{"compound": "Ti2TaNbC4", "space_group": "I4/mmm, No. 139", "system": "P_C (next to 2 Nb, 2 Ta and 2 Ti), sublattice concentration 1/16", "method": "r²SCAN", "a [Å]": 4.469, "unit cell dimension c [Å]": 8.841, "average bond length at the dopant site (6 nearest neighbors) [Å]": 2.368, "atomic volume change ΔΩ/Ω_0 [%]": 3.193}